DFT results

Crystal; Symmetry; System; Method; Remark; Result
NaLi2BrI2; I4/mmm; at 4 GPa; r²SCAN; -; volume 23.6 Å³ per atom
tetragonal H8 Hf1 Zr3; I4/mmm; -; PET-OMAD-S (machine-learned potential); -; Debye temperature from elastic constants 300.7 K
tetragonal Ag4 Mg3 Zr1; P4/mmm; -; r2SCAN+D3(BJ)-ATM; -; D(E) averaged from about 0.2 eV below to about 0.2 eV above EF 0.491 states/eV per atom
W3TiRh2; Fmm2; -; BEEF-vdW; -; volume 16.0 Å³ per atom
cubic Si1 W1; P213; -; r²SCAN; -; enthalpy of formation -0.16 eV/atom
orthorhombic tantalum diantimonide; Immm; -; HSE; -; volume 24.1 Å³ per atom
LuSi; Cmcm; -; HISS; -; lowest zone-center optical phonon frequency (negative if imaginary) 115.7 cm⁻¹
cubic Bi1 Na3 S4; I-43m; -; MACE-MPA-0 (machine-learned potential); without LO-TO splitting; maximum zone-center phonon frequency (no LO-TO splitting) 318 cm⁻¹
orthorhombic S2 Se1 Zn3; Imm2; -; r²SCAN; -; "lowest zone-center optical phonon frequency (negative if imaginary) 77.61 cm⁻¹; orientation-averaged phonon thermal conductivity at 300 K 20.59 W/mK; isotropic average of the lattice thermal conductivity tensor at 300 K in the absence of isotopic disorder 21.91 W/mK"
TaNbRu; I4mm; -; GGA-PBEsol; -; volume 16.2 Å³ per atom
Zn8SO7; P3m1; -; PET-MAD-S 1.6 (machine-learned potential); -; "orientation-averaged phonon thermal conductivity at 300 K 19.78 W/mK; in-plane (⊥ c) lattice thermal conductivity at 300 K 18.94 W/mK; lattice contribution to the c-axis thermal conductivity at 300 K 21.46 W/mK; isotropic average of the lattice thermal conductivity tensor at 300 K in the absence of isotopic disorder 21.34 W/mK"
hexagonal C2 Ge1 Ti3; P63/mmc; (0001) plane strained biaxially by +1.6%; r²SCAN; -; "D(E) averaged from about 0.4 eV below to about 0.4 eV above EF 0.320 states/eV per atom; E_strain 7.973 meV per atom; mean in-plane normal stress in the tension-positive convention 6.391 GPa"
rhombohedral As2 In5 N1 P2; R3m; (0001) plane strained biaxially by -2.4%; r²SCAN; -; lattice strain Δd/d0 of the (0001) planes 1.442 %
tetragonal At3 Ga2; I41/amd; -; r²SCAN; doubtful; enthalpy of formation -0.34 eV/atom
quaternary Heusler MnCoNiSn; -; (001) plane strained biaxially by -0.5%; PBEsol+DMFT; -; "maximum long-time d-shell magnetic moment in the paramagnetic phase 3.602 Bohr magnetons; highest instantaneous on-site magnetic moment of the d electrons 3.740 Bohr magnetons"
B2 PdAl; Pm-3m; +2.4% biaxial strain in the (001) plane; DFT-LDA; "doubtful: the k-mesh, or the interpolation on it, may be too coarse; without LO-TO splitting"; maximum zone-center phonon frequency (no LO-TO splitting) 234 cm⁻¹
orthorhombic zirconium molybdate; Pmn21; uniaxially strained by -1% along [001]; HSE; -; calculated bandgap 4.64 eV
trigonal As2 Sr2 Zn1; P3m1; -; vdW-DF-cx; -; volume 28.7 Å³ per atom
monoclinic O6 Ti2 Zr1; Cm; -; DD-RSH-CAM; -; calculated direct gap Eg,dir 5.925 eV
rhombohedral Si3 Te4; R-3m; -; rVV10; doubtful; D(E) averaged from about 0.2 eV below to about 0.2 eV above EF 0.517 states/eV per atom
rhombohedral Mg4 S3 Se2 Zn1; R3m; -; PET-OMAD-S (machine-learned potential); -; enthalpy of formation -1.22 eV/atom
MgNbPt2; P4/mmm; -; PET-OMat-S (machine-learned potential); -; "c44 108.8 GPa; Poisson's ratio from the Hill-averaged bulk and shear moduli 0.272; aggregate compressional wave velocity VP 4.565 km s⁻¹; vt (polycrystal) 2.557 km s⁻¹; Debye temperature from elastic constants 335.0 K"
trigonal Nb1 S3 Te1 Ti1; P3m1; -; r2SCAN+D3(BJ); -; "D(E) averaged from about 0.2 eV below to about 0.2 eV above EF 0.627 states/eV per atom; isotropic shear modulus μ (Hill approximation) 21.08 GPa; VRH Young's modulus 54.68 GPa; c11 127.6 GPa; c12 68.67 GPa; c13 6.37 GPa"
LuZrPSe; R3m; -; GGA-PBEsol; -; "ρ × λ (directional average) 42.49 10⁻¹⁶ Ω m²; basal-plane ρλ 35.79 10⁻¹⁶ Ω m²; out-of-plane (c-axis) ρλ product 67.93 10⁻¹⁶ Ω m²; Poisson's ratio from the Hill-averaged bulk and shear moduli 0.267; aggregate compressional wave velocity VP 4.891 km s⁻¹; vt (polycrystal) 2.759 km s⁻¹"
AgAl6; C2/m; on the lattice of CuAl6; GGA-PBEsol; -; D(E) averaged from about 0.2 eV below to about 0.2 eV above EF 0.385 states/eV per atom
trigonal Se2 Te2 Ti1 Zr1; P3m1; uniaxially strained by +0.5% along [11-20]; rVV10; -; volume 27.2 Å³ per atom
RhPt2Mg3; P4/mmm; -; optB88-vdW; -; volume 15.7 Å³ per atom
HfNbMn2; P4/mmm; -; GGA-PBEsol; -; lowest zone-center optical phonon frequency (negative if imaginary) 100.3 cm⁻¹
hexagonal Al2 Au1 Cu1 O4; P-6m2; 1:1 superlattice; GAM; -; "isotropic shear modulus μ (Hill approximation) 69.10 GPa; VRH Young's modulus 179.8 GPa; highest Gamma-point phonon wavenumber of the calculated cell 760.0 cm⁻¹; Poisson's ratio from the Hill-averaged bulk and shear moduli 0.301; aggregate compressional wave velocity VP 5.875 km s⁻¹; vt (polycrystal) 3.133 km s⁻¹"
tetragonal La1 Mg1 Sn1; P4/nmm; -; GGA-PBEsol; -; volume 27.5 Å³ per atom
Zn5Se2S2Te; Imm2; -; Stillinger-Weber (force field); -; bulk modulus B0 81 GPa
Cs3ZnF6; P-1; -; HSE; doubtful: this method may have relaxed the cell to another structure than the given one; D(E) averaged from about 0.2 eV below to about 0.2 eV above EF 0.555 states/eV per atom